Relaxed structures from a DFT study of these cases:
- an O vacancy with added H near the interface of monoclinic HfO2(001) on amorphous SiO2
- an O vacancy near the interface of monoclinic HfO2(001) on amorphous SiO2

They can include metastable forms and reference structures, such as a clean host or a free molecule. Learned potentials proposed many of the starting structures, and made any amorphous part.

A periodic cell (HHf50O177Si39, charge -3), relaxed in r2SCAN:
267
Lattice="11.4649 0 0 0.1224 11.5557 0 0 0 26.6217" pbc="T T T"
O 10.541 1.816 0.119
O 0.5 4.152 0.115
O 2.869 8.672 0.119
O 7.92 8.831 0.103
O 3.465 11.335 0.114
O 1.186 6.76 0.213
O 6.081 4.216 0.294
O 2.714 2.296 0.451
O 0.565 9.334 0.538
O 7.422 0.283 0.568
O 9.584 5.329 0.557
Hf 5.676 11.432 0.702
O 5.401 7.039 0.84
Hf 3.474 6.801 1.027
Hf 9.977 9.043 0.998
Hf 7.693 4.513 1.244
Hf 9.137 0.798 1.377
Hf 0.791 2.264 1.42
Hf 4.688 3.198 1.383
Hf 0.094 5.612 1.601
Hf 2.41 10.131 1.592
O 8.185 2.692 1.748
Hf 6.807 8.007 1.702
O 1.172 0.306 1.754
O 3.588 4.899 1.759
O 5.879 9.767 1.91
O 10.624 7.405 2.012
O 5.444 1.472 2.349
O 10.112 10.688 2.391
O 7.728 6.185 2.482
O 0.915 3.959 2.587
O 3.331 8.404 2.59
O 10.489 1.785 2.66
O 8.598 8.688 2.74
O 6.254 4.053 2.827
O 1.738 6.376 2.785
O 3.875 11.004 2.798
O 3.491 2.864 3.228
O 8.083 0.552 3.258
O 10.328 5.173 3.262
O 1.272 9.794 3.295
O 5.906 7.626 3.535
Hf 0.247 0.193 3.61
Hf 7.167 2.319 3.66
Hf 2.611 4.672 3.705
Hf 9.514 6.995 3.725
Hf 4.864 9.4 3.774
Hf 3.981 1.088 4.058
Hf 10.937 3.295 4.098
Hf 1.787 8.016 4.128
Hf 8.701 10.343 4.095
Hf 6.33 5.717 4.183
O 2.033 0.692 4.546
O 8.853 3.069 4.479
O 4.333 5.437 4.484
O 6.681 10.061 4.484
O 11.245 7.624 4.565
O 5.889 1.359 5.042
O 1.387 3.657 5.138
O 8.232 5.972 5.128
O 10.563 10.619 5.065
O 3.668 8.297 5.18
O 11.178 1.526 5.352
O 6.613 3.839 5.392
O 2.072 6.131 5.404
O 8.969 8.426 5.399
O 4.419 10.758 5.387
O 3.639 2.103 5.937
O 10.537 4.396 5.939
O 8.302 11.347 5.937
O 1.39 9.03 5.95
O 5.972 6.64 6.069
Hf 1.633 1.77 6.285
Hf 8.531 4.084 6.304
Hf 10.874 8.692 6.338
Hf 6.317 11.005 6.31
Hf 3.939 6.412 6.372
Hf 9.942 0.449 6.697
Hf 5.361 2.795 6.719
Hf 0.784 5.103 6.751
Hf 7.726 7.378 6.794
Hf 3.131 9.713 6.766
O 8.969 2.256 7.091
O 4.397 4.583 7.146
O 6.748 9.165 7.124
O 2.206 11.506 7.126
O 11.341 6.917 7.218
O 6.247 1.099 7.673
O 1.692 3.411 7.734
O 10.927 10.323 7.681
O 8.607 5.694 7.76
O 4.031 8.01 7.784
O 0.137 1.344 7.936
O 7.051 3.673 7.994
O 2.472 5.981 8.032
O 4.825 10.571 7.972
O 9.381 8.243 8.068
O 8.871 0.131 8.541
O 2.036 9.354 8.541
O 4.32 2.477 8.575
O 11.186 4.782 8.576
O 6.678 7.067 8.691
Hf 7.941 1.926 8.883
Hf 5.7 8.854 8.948
Hf 1.112 11.176 8.909
Hf 3.357 4.26 8.963
Hf 10.288 6.578 9.063
Hf 4.746 0.654 9.33
Hf 0.237 2.971 9.337
Hf 7.146 5.242 9.417
Hf 9.426 9.887 9.387
Hf 2.52 7.601 9.452
O 2.751 0.274 9.729
O 7.433 9.543 9.747
O 9.68 2.568 9.756
O 5.131 4.926 9.873
O 0.553 7.204 9.947
O 6.661 0.882 10.259
O 2.096 3.203 10.317
O 11.283 10.202 10.27
O 8.981 5.526 10.388
O 4.46 7.76 10.418
O 0.493 1.097 10.511
O 5.169 10.251 10.543
O 7.373 3.364 10.557
O 2.855 5.649 10.607
O 9.761 8.018 10.804
O 11.33 4.109 11.127
O 2.135 8.887 11.123
O 4.405 1.598 11.153
O 8.974 10.992 11.16
Hf 9.31 3.682 11.523
O 6.745 6.158 11.537
Hf 2.337 1.218 11.564
Hf 4.756 5.963 11.604
Hf 7.07 10.439 11.631
Hf 10.567 0.229 11.831
Hf 0.177 8.371 11.757
Hf 6.282 2.171 11.863
Hf 3.876 9.49 11.935
Hf 1.612 4.622 11.996
H 10.315 2.152 12.131
Hf 8.473 7.035 12.347
O 7.594 8.767 12.424
O 3.029 11.154 12.42
O 5.162 3.794 12.591
O 1.5 6.899 12.555
O 2.604 2.907 12.836
O 11.213 10.078 12.815
O 7.107 0.561 12.937
O 8.082 2.723 12.907
O 9.393 5.014 13.046
O 4.033 7.74 13.036
O 0.678 0.686 13.113
O 5.458 10.401 13.116
O 3.36 5.401 13.202
O 10.537 7.154 13.233
Si 4.063 3.037 13.55
O 0.51 4.797 13.63
Si 2.757 6.866 13.573
Si 8.528 1.261 13.671
O 4.756 1.516 13.705
Si 10.635 5.622 13.919
O 1.63 9.515 14.159
Si 0.694 10.964 14.173
O 8.041 6.859 14.342
Si 5.156 11.505 14.266
O 3.905 3.557 15.034
O 2.333 7.207 15.107
O 3.955 10.826 15.077
O 10.793 10.817 15.121
O 8.14 1.616 15.288
O 1.46 0.155 15.437
O 6.095 0.138 15.461
O 10.45 5.383 15.527
Si 1.592 8.601 15.507
O 8.923 8.983 15.641
Si 8.154 7.55 15.766
O 11.502 8.418 15.901
Si 10.36 9.585 16.036
Si 6.862 1.317 16.235
Si 2.795 10.976 16.167
O 6.687 7.777 16.4
O 5.928 2.651 16.479
Si 4.554 3.518 16.491
O 2.368 9.461 16.647
O 4.745 5.078 16.87
O 8.901 6.724 16.987
Si 10.197 5.771 17.069
O 3.234 0.233 17.449
O 3.411 2.893 17.443
O 10.297 10.073 17.567
O 7.179 0.727 17.726
O 11.491 6.544 17.67
O 4.493 7.658 17.651
Si 6.005 8.268 17.758
O 6.243 9.855 17.856
Si 4.119 6.103 17.955
O 2.531 5.94 18.11
O 9.987 4.562 18.183
Si 2.966 1.591 18.271
O 1.402 1.661 18.654
Si 6.995 11.015 18.701
Si 1.129 6.3 18.81
Si 10.035 10.454 19.089
O 6.579 7.667 19.169
O 4.848 5.678 19.335
O 8.429 10.566 19.339
O 10.68 0.278 19.427
O 3.91 1.6 19.57
Si 10.648 4.291 19.67
O 0.606 5.072 19.728
O 1.293 7.626 19.7
Si 0.312 1.389 19.822
O 5.944 11.327 19.893
O 10.924 2.742 19.998
O 10.702 9.307 20.028
Si 6.065 6.433 20.075
O 7.308 5.444 20.309
O 1.79 10.06 20.454
Si 4.771 0.75 20.629
Si 0.703 8.847 20.554
O 9.719 4.818 20.89
O 1.139 0.945 21.162
O 5.732 1.765 21.424
Si 8.261 4.997 21.54
O 5.444 6.858 21.518
O 3.767 11.52 21.524
Si 2.165 11.197 21.569
O 5.154 4.234 21.981
O 7.67 3.579 22.118
O 0.56 8.427 22.109
Si 6.155 3.01 22.345
Si 4.992 5.73 22.599
O 8.255 6.176 22.674
O 1.703 10.589 23.008
O 3.51 5.894 23.144
Si 0.727 9.334 23.444
O 5.98 2.452 23.855
O 5.986 5.825 23.866
O 10.745 9.836 23.924
Si 7.374 6.611 23.996
O 7.098 8.177 24.238
O 10.105 0.732 24.348
O 1.661 4.794 24.409
O 11.364 2.941 24.471
O 8.257 10.414 24.485
O 3.502 1.405 24.585
Si 3.188 5.221 24.606
O 1.325 8.435 24.631
O 10.634 5.432 24.771
Si 9.781 10.792 24.797
Si 4.748 2.428 24.897
O 4.086 3.891 24.87
Si 0.32 4.356 25.134
Si 11.152 1.56 25.251
O 8.118 6.034 25.308
Si 7.25 9.422 25.304
O 1.129 0.824 25.528
O 5.912 10.192 25.713
O 3.491 6.234 25.761
Si 9.661 6.213 25.797
Si 2.696 1.051 25.967
O 10.135 7.719 25.998
Si 1.369 8.25 26.235
O 5.203 1.867 26.358
O 9.954 10.76 26.405

A periodic cell (HHf50O177Si39, charge -2, net moment 1 μB), relaxed in r2SCAN:
267
Lattice="11.4649 0 0 0.1224 11.5557 0 0 0 26.6217" pbc="T T T"
O 10.528 1.814 0.112
O 0.52 4.133 0.093
O 2.87 8.66 0.1
O 7.922 8.831 0.101
O 3.467 11.32 0.104
O 1.183 6.746 0.209
O 6.106 4.198 0.292
O 2.746 2.287 0.455
O 9.606 5.311 0.545
O 0.569 9.318 0.527
O 7.445 0.261 0.608
Hf 5.683 11.42 0.697
O 5.413 7.024 0.808
Hf 3.492 6.789 0.991
Hf 9.977 9.032 0.984
Hf 7.716 4.506 1.24
Hf 0.808 2.253 1.319
Hf 9.142 0.804 1.395
Hf 4.704 3.198 1.386
Hf 0.105 5.599 1.596
Hf 2.405 10.114 1.571
O 3.58 4.891 1.743
Hf 6.804 8 1.689
O 1.169 0.293 1.762
O 8.239 2.694 1.77
O 5.855 9.749 1.895
O 10.615 7.382 2.002
O 5.455 1.461 2.359
O 10.116 10.689 2.39
O 7.728 6.178 2.469
O 0.89 3.878 2.579
O 3.304 8.38 2.578
O 10.627 1.764 2.706
O 8.596 8.685 2.726
O 6.262 4.039 2.818
O 1.705 6.33 2.796
O 3.858 10.989 2.791
O 3.503 2.859 3.221
O 8.115 0.567 3.279
O 10.316 5.154 3.252
O 1.25 9.764 3.285
O 5.895 7.612 3.519
Hf 0.232 0.092 3.626
Hf 7.148 2.312 3.672
Hf 2.603 4.649 3.701
Hf 9.493 6.994 3.719
Hf 4.842 9.381 3.764
Hf 3.975 1.074 4.045
Hf 10.879 3.344 4.134
Hf 1.774 7.976 4.132
Hf 8.678 10.328 4.094
Hf 6.315 5.707 4.177
O 1.98 0.744 4.474
O 8.843 3.082 4.473
O 4.318 5.42 4.469
O 6.658 10.061 4.46
O 11.228 7.601 4.557
O 5.875 1.343 5.038
O 10.557 10.597 5.046
O 1.336 3.65 5.115
O 8.219 5.959 5.118
O 3.652 8.28 5.169
O 11.168 1.508 5.331
O 6.597 3.817 5.383
O 2.062 6.109 5.404
O 8.951 8.415 5.378
O 4.387 10.749 5.368
O 3.611 2.08 5.918
O 10.505 4.391 5.945
O 1.371 9 5.94
O 8.289 11.305 5.937
O 5.956 6.614 6.058
Hf 1.607 1.753 6.294
Hf 8.491 4.078 6.327
Hf 10.853 8.662 6.341
Hf 6.291 10.984 6.305
Hf 3.925 6.39 6.375
Hf 9.918 0.44 6.7
Hf 5.333 2.777 6.718
Hf 0.772 5.088 6.77
Hf 7.707 7.365 6.791
Hf 3.108 9.692 6.763
O 8.934 2.236 7.067
O 4.374 4.562 7.136
O 6.713 9.14 7.097
O 2.155 11.477 7.08
O 11.319 6.89 7.208
O 6.222 1.076 7.662
O 1.671 3.381 7.72
O 10.899 10.306 7.661
O 8.584 5.674 7.756
O 4.006 7.986 7.771
O 0.108 1.322 7.943
O 7.023 3.655 7.992
O 2.453 5.95 8.034
O 9.359 8.226 8.038
O 4.798 10.551 7.95
O 8.851 0.122 8.523
O 2.021 9.341 8.537
O 4.301 2.464 8.557
O 11.175 4.754 8.579
O 6.663 7.05 8.68
Hf 7.92 1.909 8.888
Hf 5.673 8.83 8.94
Hf 1.08 11.153 8.915
Hf 3.339 4.242 8.972
Hf 10.249 6.552 9.062
Hf 4.734 0.638 9.311
Hf 0.204 2.944 9.351
Hf 7.118 5.224 9.435
Hf 9.4 9.872 9.375
Hf 2.489 7.583 9.458
O 2.729 0.288 9.676
O 9.649 2.587 9.711
O 7.402 9.54 9.716
O 5.1 4.916 9.869
O 0.532 7.15 9.913
O 11.262 10.154 10.241
O 6.637 0.87 10.257
O 2.073 3.19 10.309
O 8.961 5.487 10.386
O 4.439 7.753 10.4
O 5.143 10.249 10.522
O 0.467 1.029 10.558
O 7.343 3.343 10.561
O 2.835 5.635 10.631
O 9.706 7.97 10.745
O 4.38 1.601 11.119
O 11.309 4.057 11.148
O 2.104 8.848 11.125
O 8.944 10.996 11.128
Hf 2.336 1.228 11.52
Hf 9.283 3.626 11.53
O 6.716 6.129 11.521
Hf 4.726 5.947 11.623
Hf 7.047 10.42 11.613
Hf 0.112 8.31 11.735
Hf 10.564 0.059 11.929
Hf 6.253 2.15 11.87
Hf 3.848 9.486 11.905
Hf 1.581 4.612 12.021
H 10.236 2.05 12.086
Hf 8.446 7.007 12.334
O 7.545 8.735 12.379
O 2.981 11.151 12.366
O 5.131 3.811 12.578
O 1.466 6.887 12.595
O 2.589 2.897 12.832
O 10.998 9.86 12.77
O 7.063 0.513 12.947
O 8.054 2.657 12.9
O 4.019 7.731 13.001
O 9.325 4.944 13.057
O 5.403 10.388 13.118
O 0.637 0.69 13.234
O 10.489 7.064 13.181
O 3.329 5.406 13.257
Si 4.045 3.047 13.549
O 0.464 4.748 13.638
Si 2.74 6.89 13.585
Si 8.506 1.198 13.669
O 4.789 1.539 13.659
Si 10.575 5.558 13.909
Si 5.183 11.533 14.25
O 8.05 6.881 14.334
O 1.602 9.814 14.294
Si 0.825 11.279 14.516
O 3.866 3.498 15.052
O 2.345 7.39 15.081
O 3.93 10.977 15.088
O 10.847 10.981 15.223
O 8.16 1.588 15.285
O 6.108 0.141 15.462
O 10.393 5.344 15.518
Si 1.62 8.769 15.544
O 8.975 9.057 15.513
O 1.56 0.415 15.738
Si 8.211 7.624 15.729
O 11.539 8.55 15.95
Si 10.36 9.678 16.037
Si 6.877 1.325 16.234
Si 2.919 11.092 16.316
O 5.96 2.678 16.44
O 6.759 7.85 16.392
Si 4.585 3.541 16.48
O 2.426 9.578 16.714
O 4.766 5.12 16.786
Si 10.227 5.81 17.049
O 9.001 6.854 16.96
O 3.495 2.95 17.512
O 3.437 0.285 17.592
O 0.125 6.517 17.568
O 4.566 7.678 17.648
O 10.171 10.109 17.57
O 7.174 0.762 17.737
Si 6.078 8.289 17.769
Si 4.186 6.119 17.923
O 6.298 9.873 17.894
O 2.604 5.976 18.123
O 9.983 4.647 18.205
Si 3.066 1.663 18.368
O 1.485 1.669 18.679
Si 7.002 11.064 18.735
Si 1.176 6.33 18.768
Si 10.023 10.515 19.104
O 6.654 7.654 19.164
O 4.95 5.64 19.267
O 10.724 0.32 19.383
O 8.432 10.667 19.417
O 1.282 7.68 19.634
O 3.951 1.733 19.704
Si 10.683 4.339 19.667
O 0.638 5.125 19.706
Si 0.353 1.421 19.813
O 5.911 11.362 19.891
O 10.975 2.784 19.956
O 10.708 9.363 20.021
Si 6.129 6.409 20.05
O 7.368 5.427 20.319
Si 0.709 8.88 20.527
O 1.803 10.088 20.454
Si 4.792 0.782 20.695
O 9.78 4.83 20.923
O 1.139 0.966 21.177
O 5.811 1.711 21.523
O 5.463 6.821 21.48
Si 8.315 4.997 21.558
Si 2.167 11.216 21.579
O 3.768 11.54 21.555
O 5.204 4.198 21.98
O 0.572 8.432 22.079
O 7.731 3.581 22.151
Si 6.223 3 22.384
Si 5.02 5.702 22.57
O 8.286 6.183 22.686
O 1.695 10.595 23.015
O 3.533 5.85 23.113
Si 0.729 9.323 23.424
O 6.044 2.486 23.911
O 5.998 5.823 23.851
O 10.747 9.812 23.922
Si 7.385 6.607 23.994
O 7.101 8.171 24.242
O 10.122 0.712 24.336
O 1.679 4.758 24.384
O 11.332 2.948 24.455
O 8.263 10.413 24.485
O 3.539 1.405 24.583
Si 3.204 5.203 24.581
O 1.322 8.415 24.613
O 10.658 5.447 24.764
Si 9.792 10.775 24.792
Si 4.785 2.432 24.912
O 4.101 3.886 24.901
Si 0.329 4.355 25.108
Si 11.14 1.566 25.233
O 8.124 6.028 25.313
Si 7.258 9.419 25.297
O 1.138 0.883 25.566
O 3.479 6.237 25.727
O 5.925 10.2 25.711
Si 9.669 6.208 25.789
Si 2.73 1.05 25.956
O 10.136 7.716 25.996
Si 1.369 8.233 26.216
O 5.218 1.851 26.375
O 9.963 10.755 26.404

A periodic cell (HHf50O177Si39, charge -1), relaxed in r2SCAN:
267
Lattice="11.4649 0 0 0.1224 11.5557 0 0 0 26.6217" pbc="T T T"
O 10.493 1.843 0.099
O 0.53 4.094 0.053
O 2.878 8.66 0.1
O 7.934 8.846 0.11
O 3.451 11.334 0.089
O 1.171 6.746 0.207
O 6.151 4.182 0.296
O 2.775 2.311 0.509
O 9.645 5.312 0.529
O 0.584 9.327 0.525
O 7.452 0.257 0.627
Hf 5.676 11.417 0.699
O 5.448 7.029 0.765
Hf 3.537 6.797 0.969
Hf 9.989 9.034 0.985
Hf 0.777 2.251 1.226
Hf 7.756 4.509 1.241
Hf 9.121 0.805 1.409
Hf 4.731 3.21 1.393
Hf 0.134 5.601 1.592
Hf 2.409 10.118 1.562
O 3.609 4.91 1.745
Hf 6.819 8.003 1.686
O 1.193 0.334 1.773
O 8.305 2.702 1.793
O 5.854 9.744 1.888
O 10.629 7.372 1.997
O 5.477 1.461 2.362
O 10.132 10.707 2.397
O 0.916 3.79 2.543
O 7.749 6.184 2.459
O 3.293 8.376 2.573
O 10.813 1.767 2.735
O 8.613 8.69 2.723
O 6.294 4.039 2.816
O 1.688 6.297 2.812
O 3.864 10.99 2.775
O 3.554 2.877 3.235
O 10.339 5.145 3.235
O 8.152 0.585 3.293
O 1.254 9.764 3.279
O 5.894 7.606 3.502
Hf 0.215 0.029 3.663
Hf 7.147 2.32 3.694
Hf 2.624 4.642 3.705
Hf 9.499 6.998 3.72
Hf 4.839 9.376 3.761
Hf 3.979 1.076 4.04
Hf 1.78 7.957 4.144
Hf 8.668 10.322 4.11
Hf 10.865 3.376 4.16
Hf 6.322 5.709 4.18
O 1.941 0.813 4.405
O 8.856 3.085 4.476
O 4.325 5.418 4.467
O 6.654 10.063 4.451
O 11.232 7.593 4.556
O 5.875 1.341 5.036
O 10.555 10.58 5.048
O 1.32 3.666 5.098
O 8.227 5.957 5.109
O 3.656 8.281 5.165
O 11.154 1.498 5.331
O 6.603 3.808 5.38
O 2.074 6.113 5.405
O 8.954 8.414 5.371
O 4.375 10.757 5.351
O 3.601 2.066 5.91
O 1.369 8.998 5.927
O 8.285 11.296 5.939
O 10.502 4.401 5.953
O 5.962 6.609 6.051
Hf 1.595 1.757 6.297
Hf 8.482 4.082 6.348
Hf 6.28 10.983 6.312
Hf 3.931 6.388 6.386
Hf 10.852 8.655 6.353
Hf 9.908 0.445 6.721
Hf 5.325 2.774 6.726
Hf 0.778 5.096 6.786
Hf 7.707 7.368 6.8
Hf 3.106 9.69 6.766
O 2.136 11.475 7.045
O 8.927 2.239 7.068
O 4.372 4.558 7.131
O 6.706 9.139 7.087
O 11.327 6.893 7.213
O 6.217 1.071 7.659
O 1.666 3.376 7.707
O 10.893 10.303 7.657
O 8.582 5.673 7.756
O 4.004 7.982 7.768
O 0.103 1.321 7.941
O 4.79 10.55 7.939
O 7.016 3.654 7.992
O 2.453 5.944 8.035
O 9.357 8.223 8.033
O 8.85 0.126 8.528
O 2.02 9.342 8.529
O 4.298 2.464 8.551
O 11.177 4.756 8.579
O 6.662 7.052 8.675
Hf 7.913 1.912 8.901
Hf 5.668 8.829 8.945
Hf 1.074 11.153 8.918
Hf 3.339 4.242 8.983
Hf 10.247 6.553 9.075
Hf 4.727 0.637 9.317
Hf 0.198 2.944 9.359
Hf 7.112 5.227 9.448
Hf 9.398 9.869 9.386
Hf 2.487 7.583 9.469
O 2.72 0.297 9.66
O 9.644 2.59 9.709
O 7.397 9.545 9.707
O 5.096 4.915 9.868
O 0.531 7.144 9.917
O 11.264 10.158 10.236
O 6.633 0.873 10.259
O 2.071 3.194 10.303
O 8.961 5.487 10.385
O 4.441 7.756 10.397
O 5.137 10.252 10.516
O 0.461 1.033 10.556
O 7.34 3.344 10.562
O 2.836 5.639 10.635
O 9.705 7.976 10.737
O 4.373 1.603 11.113
O 11.306 4.057 11.146
O 2.104 8.842 11.123
O 8.942 10.992 11.127
Hf 2.329 1.23 11.523
Hf 9.279 3.627 11.538
O 6.714 6.123 11.515
Hf 4.722 5.942 11.636
Hf 7.042 10.423 11.614
Hf 0.111 8.307 11.743
Hf 10.561 0.062 11.938
Hf 6.247 2.15 11.879
Hf 3.852 9.482 11.908
Hf 1.576 4.615 12.03
H 10.234 2.053 12.087
Hf 8.439 7.008 12.345
O 2.975 11.146 12.346
O 7.532 8.733 12.368
O 5.124 3.816 12.576
O 1.466 6.885 12.601
O 2.586 2.898 12.831
O 10.992 9.857 12.766
O 7.062 0.51 12.947
O 8.05 2.655 12.901
O 4.022 7.717 12.993
O 9.317 4.946 13.06
O 5.397 10.393 13.115
O 0.642 0.69 13.23
O 10.485 7.061 13.173
O 3.323 5.4 13.264
Si 4.041 3.052 13.554
O 0.454 4.746 13.637
Si 2.739 6.888 13.592
Si 8.505 1.196 13.673
O 4.792 1.545 13.651
Si 10.568 5.559 13.915
O 8.048 6.889 14.334
O 1.604 9.821 14.291
Si 5.185 11.538 14.252
Si 0.83 11.287 14.521
O 3.864 3.494 15.058
O 2.352 7.4 15.084
O 3.926 10.988 15.082
O 10.849 10.986 15.218
O 8.164 1.583 15.285
O 6.109 0.145 15.461
O 10.391 5.351 15.52
Si 1.623 8.778 15.546
O 8.978 9.062 15.507
O 1.563 0.426 15.739
Si 8.211 7.633 15.732
O 11.542 8.556 15.947
Si 10.362 9.683 16.036
Si 6.879 1.327 16.238
Si 2.923 11.103 16.318
O 5.966 2.683 16.434
O 6.758 7.859 16.389
Si 4.591 3.546 16.484
O 2.428 9.588 16.714
O 4.771 5.126 16.783
O 9.001 6.861 16.961
Si 10.227 5.817 17.054
O 3.506 2.958 17.523
O 3.444 0.295 17.592
O 0.126 6.524 17.569
O 4.569 7.683 17.65
O 10.172 10.114 17.568
O 7.171 0.766 17.74
Si 6.08 8.295 17.769
Si 4.19 6.123 17.921
O 6.302 9.878 17.896
O 2.607 5.981 18.117
O 9.984 4.653 18.207
Si 3.074 1.67 18.374
O 1.494 1.675 18.686
Si 7.005 11.067 18.739
Si 1.18 6.333 18.765
Si 10.027 10.52 19.102
O 6.662 7.655 19.161
O 4.951 5.644 19.268
O 10.733 0.321 19.382
O 8.437 10.674 19.419
O 1.288 7.681 19.636
O 3.958 1.733 19.712
Si 10.69 4.342 19.665
O 0.645 5.127 19.703
Si 0.357 1.426 19.814
O 5.915 11.36 19.899
O 10.977 2.787 19.96
Si 6.135 6.411 20.045
O 10.713 9.367 20.02
O 7.371 5.424 20.319
Si 0.713 8.882 20.523
O 1.809 10.09 20.464
Si 4.796 0.78 20.7
O 9.79 4.838 20.924
O 1.138 0.97 21.184
O 5.815 1.706 21.535
O 5.475 6.822 21.481
Si 8.324 4.998 21.552
Si 2.169 11.223 21.583
O 3.77 11.546 21.568
O 5.216 4.196 21.993
O 0.574 8.434 22.079
O 7.745 3.581 22.153
Si 6.239 2.998 22.381
Si 5.034 5.705 22.568
O 8.293 6.182 22.687
O 1.689 10.607 23.027
O 3.543 5.845 23.111
Si 0.737 9.321 23.42
O 6.064 2.487 23.917
O 6.002 5.834 23.86
O 10.756 9.796 23.943
Si 7.395 6.608 23.991
O 10.135 0.697 24.322
O 7.115 8.173 24.253
O 11.238 2.989 24.416
O 1.707 4.69 24.363
O 8.27 10.423 24.498
O 3.533 1.445 24.59
Si 3.216 5.193 24.57
O 1.334 8.412 24.611
O 10.707 5.509 24.756
Si 9.802 10.765 24.799
Si 4.808 2.446 24.912
O 4.139 3.905 24.936
Si 0.329 4.365 25.067
Si 11.093 1.611 25.203
O 8.146 6.032 25.311
Si 7.266 9.421 25.299
O 1.128 1.066 25.658
O 3.446 6.241 25.718
O 5.935 10.208 25.72
Si 9.688 6.228 25.782
Si 2.758 1.103 25.979
O 10.139 7.739 26.002
Si 1.377 8.232 26.209
O 5.218 1.845 26.379
O 9.974 10.771 26.415
